Computed values

an O vacancy in a stack of amorphous ZrO$_{2}$ sandwiched between TiN(001) electrodes (within the amorphous ZrO$_{2}$ layer, d = 4.1 Å from the electrode's outermost plane, interface 1, 4 Zr neighbours, 8.6×10¹³ cm^-2) was studied in HSE06 hybrid DFT (remark: one site in one model; includes another atom's leaving its site; the defect moves or rebonds away from this site), where its electron transfer to the electrode from the defect (QTAIM/Bader), number of electrons equals 1.15 and its closest Zr-Zr approach across the vacancy equals 3.55 Å. N_i in the W(110)/a-Al$_{2}$O$_{3}$/W(110) stack with 6.2 excess O per nm² (distance to the outermost electrode plane 1.3 Å, interface 1, sheet density 8.8×10¹³ cm⁻²) was studied in LAK (remark: one site in one model; the defect moves or rebonds away from this site), where its electron transfer to the electrode from the defect (QTAIM/Bader), number of electrons equals -1.39 and its net atomic charge of N from Bader analysis equals -1.78 e. F on O's site in a stack of amorphous HfO2 between W(110) electrodes with 6.2 more O per nm² (9.5 Å from the electrode's outer plane at interface 1, in the amorphous HfO2, at a site bonded to 4 Hf, 8.8×10¹³ per cm²) was studied in r2SCAN meta-GGA (remark: one site in one model), where its electron transfer to the electrode from the defect (QTAIM/Bader), number of electrons equals 0.40, its net atomic charge of F from Bader analysis equals -0.81 e and its nearest-neighbor distance of the F atom, to Hf equals 2.2 Å. N_i in a supercell of a-HfO$_{2}$ between TaN(001) electrode slabs with an added 4.8 O per nm² (distance to the outermost electrode plane 1.6 Å, interface 1, sheet density 8.0×10¹³ cm⁻²) was studied in GGA-PBEsol (remark: one site in one model), where its electron transfer to the electrode from the defect (QTAIM/Bader), number of electrons equals -1.33 and its net atomic charge of N from Bader analysis equals -1.39 e. Within LAK, H_O point defect in a-Al$_{2}$O$_{3}$ sandwiched by Mo(110) contacts (d = 0.9 Å from the electrode's outermost plane, interface 1, 1 Al + 3 Mo coordination, 8.9×10¹³ cm^-2) (remark: one site in one model; the defect moves or rebonds away from this site) is found to have an electron transfer to the electrode from the defect (QTAIM/Bader), number of electrons of 0.35 and a net atomic charge of H from Bader analysis of -0.58 e. interstitial O in a stack of orthorhombic Hf0.5Zr0.5O2 between TiN(111) electrodes with 5.6 more O per nm² (5.5 Å from the electrode's outer plane at interface 1, in the orthorhombic Hf0.5Zr0.5O2, 6.3×10¹³ per cm²) was studied in r2SCAN meta-GGA (remark: one site in one model), where its electron transfer to the electrode from the defect (QTAIM/Bader), number of electrons equals -0.78, its net atomic charge of O from Bader analysis equals -1.28 e and its nearest-neighbor distance of the O atom, to Zr equals 2.07 Å. Within r2SCAN meta-GGA, an O vacancy in a stack of amorphous HfO$_{2}$ sandwiched between TiN(001) electrodes (within the amorphous HfO$_{2}$ layer, d = 4.3 Å from the electrode's outermost plane, interface 1, 2 Hf neighbours, 8.6×10¹³ cm^-2) (remark: one site in one model; only metastable here) is found to have an electron transfer to the electrode from the defect (QTAIM/Bader), number of electrons of 0.46 and a closest Hf-Hf approach across the vacancy of 3.69 Å. an O vacancy in a stack of amorphous HfO2 between Ru(0001) electrodes (2.3 Å from the electrode's outer plane at interface 2, at a site bonded to 3 Hf + 1 Ru, 10.5×10¹³ per cm²) was studied in LAK (remark: one site in one model; the defect moves or rebonds away from this site; includes another atom's leaving its site), where its electron transfer to the electrode from the defect (QTAIM/Bader), number of electrons equals 0.98. Within r2SCAN meta-GGA, interstitial O in a stack of amorphous SiO2 between TaN(001) electrodes with 4.0 more O per nm² (2.0 Å from the electrode's outer plane at interface 1, 8.0×10¹³ per cm²) (remark: one site in one model) is found to have an electron transfer to the electrode from the defect (QTAIM/Bader), number of electrons of -0.97, a nearest-neighbor distance of the O atom, to Si of 1.63 Å and a net atomic charge of O from Bader analysis of -1.41 e. Within HSE06 hybrid DFT, interstitial O in a stack of orthorhombic Hf0.5Zr0.5O2 between W(001) electrodes (1.6 Å from the electrode's outer plane at interface 2, 7.5×10¹³ per cm²) (remark: one site in one model) is found to have an electron transfer to the electrode from the defect (QTAIM/Bader), number of electrons of -0.96 and a net atomic charge of O from Bader analysis of -1.35 e. F in place of O in the a-SiO$_{2}$ stack between TiN(001) electrodes, with an added 1.7 O/nm² (d = 2.0 Å from the electrode's outermost plane, interface 1, 2 Si + 1 Ti coordination, 8.6×10¹³ cm^-2) was studied in r2SCAN meta-GGA (remark: one site in one model), where its electron transfer to the electrode from the defect (QTAIM/Bader), number of electrons equals -0.50, its nearest-neighbor distance of the F atom, to Si equals 1.65 Å and its net atomic charge of F from Bader analysis equals -0.89 e. Within HSE06 hybrid DFT, oxygen vacancy in Pt(111)/amorphous HfO$_{2}$/Pt(111) capacitor stack (d = 2.1 Å from the electrode's outermost plane, interface 1, 2 Hf + 1 Pt coordination, 9.9×10¹³ cm^-2) (remark: one site in one model; run without spin) is found to have an electron transfer to the electrode from the defect (QTAIM/Bader), number of electrons of 0.93. Within GGA-PBEsol, an O vacancy in a stack of amorphous SiO$_{2}$ sandwiched between Mo(110) electrodes, with an excess of 1.8 O per nm² (d = 1.6 Å from the electrode's outermost plane, interface 2, 3 Mo + 1 Si coordination, 8.9×10¹³ cm^-2) (remark: one site in one model; only metastable here) is found to have an electron transfer to the electrode from the defect (QTAIM/Bader), number of electrons of 0.45. an O vacancy in a stack of amorphous Ta$_{2}$O$_{5}$ sandwiched between TiN(001) electrodes (within the amorphous Ta$_{2}$O$_{5}$ layer, d = 3.9 Å from the electrode's outermost plane, interface 1, 2 Ta neighbours, 8.6×10¹³ cm^-2) was studied in r2SCAN meta-GGA (remark: one site in one model), where its electron transfer to the electrode from the defect (QTAIM/Bader), number of electrons equals 0.02 and its closest Ta-Ta approach across the vacancy equals 3.09 Å. interstitial O in a stack of amorphous HfO2 and amorphous SiO2 between TiN(001) electrodes with 1.7 more O per nm² (2.0 Å from the electrode's outer plane at interface 1 (with the amorphous HfO2), 8.6×10¹³ per cm²) was studied in r2SCAN meta-GGA (remark: one site in one model; the defect moves or rebonds away from this site), where its electron transfer to the electrode from the defect (QTAIM/Bader), number of electrons equals -0.98, its nearest-neighbor distance of the O atom, to Ti equals 2.02 Å and its net atomic charge of O from Bader analysis equals -1.34 e. Within LAK, interstitial O in a stack of amorphous SiO2 between Ru(0001) electrodes with 1.1 more O per nm² (1.1 Å from the electrode's outer plane at interface 2, 10.5×10¹³ per cm²) (remark: one site in one model) is found to have an electron transfer to the electrode from the defect (QTAIM/Bader), number of electrons of -0.91 and a net atomic charge of O from Bader analysis of -0.95 e.